Within scalar-relativistic CCSD(T), an isolated pair of neutral Ru and In atoms (lowest electronic state found, head-on collision, by centre-of-mass energy) (remark: not checked against measurements) is found to have a distance of closest approach (at 1 eV) of 2.013 Å, a distance of closest approach (at 3 eV) of 1.905 Å, a distance of closest approach (at 100 eV) of 1.201 Å and a distance of closest approach (at 300 eV) of 0.943 Å. Within GGA-PBEsol, interstitial carbon diffusion in δ-titanium mononitride (path: the lowest for long-range travel) (remark: not checked against measurements) is found to have a migration barrier at a hydrostatic volume change of -1.5% of 1.506 eV, a migration barrier at a hydrostatic volume change of +1.5% of 1.588 eV, a migration barrier at -2% biaxial strain in the (001) plane in the most favourable orientation of 1.477 eV, a migration barrier at +2% biaxial strain in the (001) plane in the most favourable orientation of 1.635 eV, a migration barrier at -1% strain under uniaxial stress along [100] in the most favourable orientation of 1.520 eV and a migration barrier at +1% strain under uniaxial stress along [100] in the most favourable orientation of 1.566 eV. the gas-phase dissociation C2F5COF⁻ → C2F5 + FCO⁻ (much stretched) (parent molecule: pentafluoropropionyl fluoride) was studied in ωB97M-V//ωB97X-D3(BJ) (remark: not checked against measurements), where its dissociation energy at 0 K equals 2.01 eV. Within r2SCAN+rVV10, P21/c ZrO2 doped with 6.25% Ce on cation sites, the dopants filling adjacent cation planes in turn perpendicular to the b axis of the polar phase (stress-free, Zr30Ce2O64 cell) is found to have a shortest edge of the pseudocubic cell of 5.153 Å, a middle edge of the pseudocubic cell of 5.254 Å and a longest edge of the pseudocubic cell of 5.301 Å. Within r2SCAN meta-GGA, bcc Mo(100) roughened by 0.75 monolayer of its own atoms on random lattice sites (mean of 2 samples, 159 Å² surface cell) (remark: not checked against measurements; the bare face reconstructs in this cell) is found to have a fraction of reflected electrons that keep their in-plane wavevector of 0.49 and a fraction of electrons reflected into another band of 0.46. Within ωB97M-V/C-PCM//B3LYP-D4, the cleavage of the Sc–O bond by aqueous F⁻ in the Sc(OH)2(H2O)-OSc(OH)2(H2O) cluster model of Sc2O3 (3 further explicit waters, etchant at 1 mol/L, a path on which the metal first binds the new group) (remark: this method missed its lab check; includes the metal's uptake of water; the metal may hold too few waters; forms with a further bridge, which can be much lower, were left out) is found to have a Gibbs energy of the reactant complex relative to the separated reactants (25 °C) of -74.0 kJ/mol, a Gibbs energy of the first transition state relative to the separated reactants (Sc-F forms, 25 °C) of -25.7 kJ/mol, a Gibbs energy of the intermediate relative to the separated reactants (with the bond whole and a new group other than water on the metal, 25 °C) of -117.4 kJ/mol, a Gibbs energy of the second transition state relative to the separated reactants (Sc-O breaks, 25 °C) of -69.0 kJ/mol and a Gibbs energy of the product complex relative to the separated reactants (25 °C) of -63.3 kJ/mol. the gas-phase reaction TiCl4 + H2O → TiCl3(OH) + HCl was studied in transition-state theory on CCSD(T)//PBE0-D3(BJ) (remark: not checked against measurements; the barrier from the reactants' complex may be much higher), where its log10 of the rate per molecule in s⁻¹ under 100 Pa of the co-reactant (200 °C) equals -1.8, its log10 of the rate per molecule in s⁻¹ under 100 Pa of the co-reactant (300 °C) equals -0.8 and its log10 of the rate per molecule in s⁻¹ under 100 Pa of the co-reactant (400 °C) equals -0.2. the gas-phase dissociative ionization e⁻ + YCl2(OEt) → YCl2 + OEt⁺ (rearranged) + 2 e⁻ was studied in CCSD(T)//ωB97X-D3(BJ) (remark: not checked against measurements), where its thermochemical threshold energy at 0 K equals 11.48 eV. Al(CH3CH(CH2)CH3)I2(ad) dissociation to AlI2(ad) + CH3CH(CH2)CH3(ad) over Al3Ti(110) (Al termination) was studied in r2SCAN+rVV10//rev-vdW-DF2 (remark: this method puts whole depositions too far uphill; an adsorbate has partly split), where its reaction energy (each species adsorbed separately) equals 0.26 eV. one added water molecule (whole or as two hydroxyls) in amorphous In-Ga-Zn oxide (In:Ga:Zn = 5:1:3) (at a site beside a void where it rests at charge 0 as two hydroxyls, with O bonded to Zn at 2.06 Å, In at 2.23 Å, In at 2.24 Å, and O bonded to Zn at 2.08 Å, In at 2.15 Å, In at 2.51 Å, Fermi level at the conduction band minimum, against water vapour) was studied in HISS (remark: a learned potential made the glass; not checked against measurements, and a related check on crystals missed; without dispersion; one site in one model), where its formation energy (charge 0) equals -0.96 eV. Within LC-ωPBE-D3(BJ)/SMD//B3LYP-D4, the Si-N bond-breaking reaction in wet etching of silicon nitride (modeled as a Si(OH)3-N(SiH3)2 cluster) by aqueous OH⁻ with N(CH3)4⁺ (3 further explicit waters, etchant at 1 mol/L, its parts already together, associative path) (remark: this method missed its lab check) is found to have a Gibbs energy of the reactant complex relative to the separated reactants (25 °C) of -16.9 kJ/mol, a Gibbs energy of the first transition state relative to the separated reactants (Si-O forms, 25 °C) of 41.6 kJ/mol, a Gibbs energy of the intermediate relative to the separated reactants (adduct, 25 °C) of 4.4 kJ/mol, a Gibbs energy of the second transition state relative to the separated reactants (Si-N breaks and H transfer, 25 °C) of 50.8 kJ/mol and a Gibbs energy of the product complex relative to the separated reactants (25 °C) of -42.6 kJ/mol. Within HSE06 + one-dimensional multiphonon theory, the aluminum interstitial in silicon-I (net spin 1 μB at charge +2 and 0 μB at charge +1) (remark: other routes probably dominate; such values missed their lab check badly, and real capture can be far faster) is found to have a direct multiphonon capture cross-section at 300 K (hole capture at charge +1) of 1.2e-23 cm², a direct multiphonon capture cross-section at 150 K (hole capture at charge +1) of 1.6e-24 cm², a direct multiphonon capture cross-section at 450 K (hole capture at charge +1) of 4.6e-23 cm², a direct multiphonon capture coefficient at 300 K (hole capture at charge +1) of 1.8e-16 cm³/s and an activation energy of the capture cross-section near 300 K (hole capture at charge +1) of 0.08 eV. Within transition-state theory on rev-vdW-DF2//r2SCAN+rVV10, triethylaluminium adsorbed on a full inhibitor layer of (dimethylamino)trimethylsilane (bound by SiMe3(NMe2) + H* → SiC3H9* + C2H7N; 2.8 per nm²) on amorphous SiO2 with 4.1×10¹⁴ OH/cm² (1.45 nm² cell) (remark: not checked against measurements; one patch of a glass that a learned potential made; the slab has a lower form; with estimated vibrations) is found to have a Arrhenius activation energy of molecular desorption (250 °C) of 0.47 eV, a log10 of the rate constant of molecular desorption in s⁻¹ (150 °C) of 11.8 and a log10 of the rate constant of molecular desorption in s⁻¹ (250 °C) of 13.0. Within BEEF-vdW + harmonic transition-state theory on rescaled rev-vdW-DF2 geometries and vibrations, outward diffusion of H at the Ni/Si-terminated NiSi(111) surface (axes b < a < c, 1.3 H atoms/nm², from its most stable site 2.15 to 4.3 Å deep to that up to 2.15 Å deep, no tunneling) (remark: not checked against measurements) is found to have a log10 of the rate constant in s⁻¹ (200 °C) of 10.5, a log10 of the rate constant in s⁻¹ (300 °C) of 11.0 and a log10 of the rate constant in s⁻¹ (400 °C) of 11.3. A Zn atom (bonded to 4 O; 3.64 Å from the defect) at an O vacancy (charge 0; the missing O was bonded to 2 In and 1 Zn; nearest metals Zn at 1.7 Å, In at 1.7 Å, In at 2.1 Å, In at 3.2 Å and In at 3.4 Å) in amorphous In-Zn oxide (In:Zn = 1:1) was studied in r2SCAN meta-GGA (remark: such values missed their lab check; a learned potential made the glass), where its quadrupole coupling C_Q of ⁶⁷Zn equals -15.7 MHz and its field-gradient asymmetry η equals 0.55. Within RPBE-D3//r2SCAN+rVV10, trimethyl(pyrrolidino)silane adsorbed on hydroxylated monoclinic HfO2(-111), with 2.3 terminal OH and 2.3 bridging OH per nm² (coverage 0.76 per nm², intact) (remark: not checked against measurements) is found to have an adsorption energy (negative if bound) of -1.22 eV. dissociation of adsorbed H2 into 2 adsorbed H atoms on Ru(10-15) at an O precoverage of 11.8 nm⁻² (1.35 nm² cell) was studied in harmonic transition-state theory on r2SCAN+rVV10//rev-vdW-DF2 (remark: the same calculation in rev-vdW-DF2 missed its lab check on clean surfaces' barriers; the search may have missed a lower arrangement of the layer; no saddle, and the path may rise further), where its log10 of the forward rate constant in s⁻¹ (200 °C) equals 10.7, its log10 of the forward rate constant in s⁻¹ (300 °C) equals 11.1, its log10 of the forward rate constant in s⁻¹ (400 °C) equals 11.3, its log10 of the backward rate constant in s⁻¹ (300 °C, per site at unit coverages) equals 13.1 and its log10 of the reaction probability per collision from the gas (300 °C, if the layer doesn't block it) equals -0.1. Cleavage through a sheet of interstitial H in the (111) plane of Ge (space group Fd-3m) (3.58 H per nm² or 1 per 2 primitive cells of the plane, neutral cell, cut between atomic planes 2.46 Å apart) was studied in r2SCAN meta-GGA, where its rigid separation energy (at a rigid opening of 0.25 Å) equals 0.120 J/m², its rigid separation energy (at a rigid opening of 0.45 Å) equals 0.299 J/m², its rigid separation energy (at a rigid opening of 0.65 Å) equals 0.485 J/m², its rigid separation energy (at a rigid opening of 0.9 Å) equals 0.692 J/m², its rigid separation energy (at a rigid opening of 1.4 Å) equals 0.994 J/m² and its rigid separation energy (at a rigid opening of 2.2 Å) equals 1.201 J/m². One H2 molecule in ZrO2 (amorphous) (at one cell's lowest site, centred 2.37 Å from the nearest atom of the undisturbed glass, closest contact H to O 2.31 Å) was studied in rev-vdW-DF2 on r2SCAN+rVV10 geometries (remark: not checked against measurements; a learned potential made the glass; for the intact gas, which may also react with the glass), where its solution energy (from the free gas, negative if bound) equals 0.13 eV. the gas-phase reaction Ga(NEtMe)3 → GaH(NEtMe)2 + MeN=CHMe was studied in CCSD(T)//PBE0-D3(BJ) (remark: not checked against measurements), where its activation enthalpy at 298 K (one step) equals 163.5 kJ/mol. Within r2SCAN meta-GGA, an O atom (of a hydroxyl; neighbours Zn at 2.19 Å (which has 4 O), In at 2.20 Å (5 O), In at 2.28 Å (6 O); H at 0.971 Å; 0.97 Å from the defect) at an O vacancy holding two H (charge +2; as one H on metal and a hydroxyl; the missing O was bonded to 1 In and 2 Ga; nearest metals Ga at 1.7 Å, In at 2.2 Å, Ga at 2.5 Å, Zn at 3.0 Å and Ga at 3.5 Å) in low-density amorphous InGaZnO4 (5.53 g/cm³) (remark: not checked against measurements; a learned potential made the glass; without the cell's charged background, about 0.2 eV higher per unit of positive charge; with the core hole its sign may differ) is found to have an initial-state O 1s binding-energy shift (relative to its element's mean in the defect-free film) of 1.26 eV and an initial-state O 1s binding-energy shift (relative to the same atom without the defect) of 1.73 eV. Sc(CH3CH(CH2)CH3)Cp2 adsorbed on Al/Sc-terminated Al3Sc(111) was studied in optB88-vdW//rev-vdW-DF2 (remark: the same calculation in rev-vdW-DF2 missed its lab check; a pose with a barely broken bond is lower; some starts fell apart, so it may be short-lived), where its formation energy (against Sc(s), CH4(g) and H2(g)) equals 10.44 eV. Within GGA-PBEsol, Hf-substituted wurtzite ZnO (cation-site fraction 2.08%) with compensating cation vacancies (cation-site fraction 2.08%) (stress-free, one quasi-random Zn46HfO48 cell) (remark: the same calculation in HSE06 missed its lab check) is found to have a calculated band gap (counting any defect levels) of 0.6 eV. Within r2SCAN-D4/SMD//B3LYP-D4, the aqueous cleavage of the Si-Sn bond of SiF3-SnH3 (a cluster model of SiGeSn) by F⁻ (3 further explicit waters, etchant at 1 mol/L, associative path) (remark: this method missed its lab check; rough, as its top isn't a saddle) is found to have a Gibbs energy barrier at 25 °C (largest rise from the reactants or any minimum reached first) of 26.3 kJ/mol and a log10 of the Eyring rate per bond in s⁻¹ (25 °C, 1 mol/L of etchant) of 8.2.